We ran DFT (r2SCAN) on orthorhombic LaInO₃ (space group Pnma) (biaxially strained by +2.4% in the (001) plane) and found that its largest La–ligand distance in the first coordination shell is 3.016 Å and its relative change in the (001) interplanar spacing is -2.405 %.
We ran DFT (r2SCAN) on orthorhombic Fe1 Ge4 La2 Rh1 (space group Amm2) (biaxially strained by +0.75% in the (010) plane) and found that its largest La–ligand distance in the first coordination shell is 3.737 Å and its relative change in the (010) interplanar spacing is -0.590 %.
When monoclinic Ba2 La1 O6 Ta1 (space group P2₁/c) (biaxially strained by +2.4% in the (010) plane) is calculated with hybrid DFT (HSE06), the largest La–ligand distance in the first coordination shell is 2.456 Å and the relative change in the (010) interplanar spacing is -2.104 %.
We ran hybrid DFT (HSE06) on orthorhombic Cl5 La3 O4 Ti1 (space group Pnma) (biaxially strained by -2% in the (100) plane) and found that its largest La–ligand distance in the first coordination shell is 2.276 Å and its relative change in the (100) interplanar spacing is 2.173 %.
When La4IrSeS2 (space group P2/m) (+2.4% uniaxial strain along [001]) is calculated with DFT (r2SCAN), the largest La–ligand distance in the first coordination shell is 3.134 Å and the average lateral strain is -0.665 %.
We ran DFT (r2SCAN) on rhombohedral perovskite LaCuO₃ (+2% [11-20] uniaxial strain, lateral dimensions fixed) (remark: doubtful: two programs disagree under PBEsol) and found that its largest La–ligand distance in the first coordination shell is 2.784 Å.
We ran DFT (r2SCAN) on orthorhombic Al3 La1 Pd2 Rh1 Y2 (space group Amm2) and found that its largest La–ligand distance in the first coordination shell is 3.374 Å.
We ran DFT (r2SCAN) on monoclinic Al3 La1 Pd4 (space group C2/m) (biaxially strained by -1% in the (0001) plane) and found that its largest La–ligand distance in the first coordination shell is 3.151 Å and its relative change in the (0001) interplanar spacing is 1.050 %.
When monoclinic Bi6 Ce2 La1 Sn3 (space group C2/m) (ε_[010] = +1%, uniaxial) is calculated with DFT (r2SCAN), the largest La–ligand distance in the first coordination shell is 3.583 Å and the average lateral strain is -0.335 %.
We ran DFT (r2SCAN) on orthorhombic Al2 Fe1 La3 O9 (space group Cmmm) (ε_[010] = -0.8%, uniaxial) and found that its largest La–ligand distance in the first coordination shell is 2.736 Å and its average lateral strain is 0.194 %.
When double perovskite LiLa₂RuO₆ (biaxially strained by +1.2% in the (001) plane) is calculated with DFT (r2SCAN), the largest La–ligand distance in the first coordination shell is 2.735 Å and the relative change in the (001) interplanar spacing is -0.893 %.